Calculated properties

## Li2ZnB2O5 (P21)
DFT-r2SCAN results
formation energy from the elements: -2.35 eV atom⁻¹